Computed values

HSE06 with spin-orbit coupling run on strontium pyroniobate [Fd-3m] finished: offset of the lowest direct bandgap above the fundamental bandgap (HSE06 hybrid functional with spin–orbit interaction) = 0.00 eV, HSE06 energy gap without minus with spin-orbit interaction = 0.01 eV